GGA-PBEsol predicts that CrCoCuCd (P4/nmm) (on the lattice of CrCoCuIn) has a mean distance to the nearest neighbour of 2.525 Å and a mean distance from the Cd site to its 8 nearest neighbours of 2.601 Å.

SOGGA11 gives FeAlSn (I4mm) (+2.25% biaxial strain in the (001) plane, other dimensions held) a net magnetic moment of 0.33 μB per atom.

rev-vdW-DF2 gives WTaS4 (P-6m2, hexagonal) a calculated band gap of 0.00 eV.

GGA-PBEsol gives AuCs5O2Te (P4/mmm, tetragonal) (uniaxial [001] strain of +0.75%) (remark: doubtful) a mean electron effective mass of 0.56 electron masses.